First-principles data

Ca4BiAsBr2 (P2/m) by r²SCAN+rVV10 -> mean Bader basin volume (Ca) 15.3 Å³, mean Bader basin volume (Bi) 51.4 Å³, mean Bader basin volume (As) 44.1 Å³, mean Bader basin volume (Br) 41.8 Å³
orthorhombic Hf2ZnGa3 (No. 65) by r²SCAN -> mean Bader basin volume (Hf) 15.3 Å³, mean Bader basin volume (Zn) 16.1 Å³, mean Bader basin volume (Ga) 18.4 Å³
Cd2TeSe (P-4m2) by r²SCAN+rVV10 shifted to the HSE06 gap -> refractive index at 589 nm (across c) 2.79, refractive index at 589 nm (along c) 2.84
monoclinic CsTl2NpBr8 (No. 10) by r²SCAN+U -> sizes of spin moments (with spin-orbit coupling, Np) 2.82 μB, net spin moment (with spin-orbit coupling) 1.95 μB per formula unit
MnZn7 (Fm-3m) by r²SCAN -> net magnetic moment 0.00 μB per atom
cubic Gd3ScO (No. 221) by r²SCAN -> nearest neighbours (Gd–O) 2.46 Å, nearest neighbours (Gd–Sc) 3.48 Å
monoclinic Sc4Bi2AsSe (No. 10) by r²SCAN -> mean Bader basin volume (Sc) 12.1 Å³, mean Bader basin volume (Bi) 38.5 Å³, mean Bader basin volume (As) 32.4 Å³, mean Bader basin volume (Se) 31.2 Å³
Nb2Ni2Pt (P4/mbm) by r²SCAN -> unscreened plasma energy of free electrons 3.82 eV, least unscreened plasma energy over polarisations 3.01 eV, lowest plasmon 9.76 eV, sunlight absorbed by an opaque piece 43 %, daylight through a 10 nm film 15 %, width of hyperbolic range 0.00 eV
Fe2Co (Cmmm) by r²SCAN (remark: metallic, and in good metals electrons carry most of the heat) -> electronic thermal conductivity by Wiedemann Franz at 300 K (PBEsol) 230 W/(m K), bulk over shear modulus 1.85, longitudinal sound speed 6.41 km/s, transverse sound speed 3.60 km/s, mean sound speed 4.00 km/s, Debye temperature 529 K, minimum lattice thermal conductivity 1.5 W/(m K)
monoclinic Cu2Sb2Se5 (No. 12) by r²SCAN+rVV10 -> reflectance (450 nm) 41 %, reflectance (550 nm) 41 %, reflectance (633 nm) 37 %, reflectance (650 nm) 36 %
NaLi2AsI6 (R3) by HSE06 -> calculated least direct gap 3.11 eV, calculated band gap with spin-orbit coupling 2.78 eV, calculated least direct gap with spin-orbit coupling 2.78 eV
rhombohedral Sc2CoNi3 (No. 166) by r²SCAN -> width of hyperbolic range 0.00 eV, mean interband ε2 from 800 to 2500 nm 51